Compound	Symmetry	Case	Functional	Remark	Surface energy per unit area [J/m2]
Cd2TeSe	P-4m2	(100) surface	r2SCAN+rVV10	-	0.41
BeNb4C2(131) surface	Cmcm, orthorhombic	-	DFT-r2SCAN	-	2.80
Al2Ga2Mn3(31-1) surface	C2/m, monoclinic	-	DFT-r2SCAN	-	1.24
TeCl	C2/m	(20-3) surface	r2SCAN+rVV10	-	0.19
B4C	Cm	(10-1) surface	r2SCAN+rVV10	may be polar	3.73
AlTi4N2(130) surface	Cmcm, orthorhombic	-	DFT-r2SCAN	-	1.85
CuSbTe(100) surface	Pbcn, orthorhombic	-	DFT-r2SCAN	-	0.31
BeFe2(112) surface	I4/mcm, tetragonal	-	DFT-r2SCAN	-	2.66
FeLa2LiO6(0001) surface	R-3, rhombohedral	same facet, different termination	DFT-r2SCAN	may be polar	1.21
Co3Mn4(001) surface	I4/mmm, tetragonal	-	DFT-r2SCAN	-	1.85
ordered AgI1.5Br0.5(021) surface	P-1, triclinic	-	r2SCAN+rVV10	-	0.25
MnOs	Pmma	(011) surface	DFT-r2SCAN	-	2.37
Sn3BaS4(110) surface	Pm, monoclinic	-	DFT-r2SCAN	-	0.34
Nb3CaO8(40-1) surface	Cm, monoclinic	-	DFT-r2SCAN	-	0.75
CsN2	Immm	(110) surface	DFT-r2SCAN	-	0.12
sinoite (Si2ON2)	-	(010) surface plane	DFT-r2SCAN	-	2.27
MoCs2S4(001) surface	Pnma, orthorhombic	-	r2SCAN+rVV10	-	0.20
barite-type CaSO4(211) surface	-	-	DFT-r2SCAN	-	0.49
Mn2ScB2(112) surface	I4/mmm, tetragonal	-	DFT-r2SCAN	-	2.18
GaSc3O6(0001) surface	R-3, rhombohedral	-	DFT-r2SCAN	-	1.58
PtCrSbO6	P42nm	(210) surface	r2SCAN+U	may be polar	1.64
Ca2ZrF8	I-42m	(111) surface	DFT-r2SCAN	-	0.60
Co4Pt3	I4/mmm	(001) surface	DFT-r2SCAN	-	1.60
Fe3MnTa2(21-30) surface	P63/mmc, hexagonal	-	DFT-r2SCAN	-	2.90
CdIn4Sb4S	R3m	(11-23) surface	DFT-r2SCAN	-	0.49
SrCaS2	P4/mmm	(110) surface	DFT-r2SCAN	-	0.45
tetragonal Na3PS4	P-421c	(001) surface	DFT-r2SCAN	-	0.34
ordered Ga0.75Al0.25N(001) surface	Pm, monoclinic	-	DFT-r2SCAN	-	1.89
V5Ti(122) surface	P-1, triclinic	-	DFT-r2SCAN	-	2.06
ZrTi2O6	P1	(113) surface	r2SCAN+U	-	1.20
Ru5Zr2Si3(11-23) surface	R-3m, rhombohedral	-	DFT-r2SCAN	-	2.29
SnCrCuSe4(110) surface	Imma, orthorhombic	-	DFT-r2SCAN	-	0.46